Al/TiN(111) (Ti-terminated, clean), single adatom | rev-vdW-DF2 (remark: the program warned about an electronic state) | nearest Ti neighbor distance in the transition-state geometry of the most favorable hop: 2.60 Å | perpendicular height at the transition state for the most favourable hop, referenced to the clean surface's highest atom: 2.07 Å | q_Bader(TS), lowest-barrier hop: -0.42 e | abs(μ_spin) on the adatom (Hirshfeld, easiest-hop saddle): 0.02 μB
a single Ag adatom on Ti(0001) | DFT-PBEsol (remark: the program warned about an electronic state) | d_min(adatom–Ti) at the lowest-energy adsorption site: 2.69 Å | height h at the preferred adsorption site, above the top atom of the clean surface: 2.01 Å | absolute value of the Hirshfeld-projected spin moment on the adatom, most stable site: 0.02 μB